First-principles data

Task: estimate the PBE+D3(BJ) result for In3GaSe3S (P3m1, trigonal) ((0001) biaxial strain, ε = -4.5%).
Answer: strain perpendicular to the (0001) plane 2.570 %